Co4Pd2Ni (R3m), (11-20) surface, 6.4 Å film; MACE-MPA-0 (machine-learned potential); γ_surf: 1.87 J/m²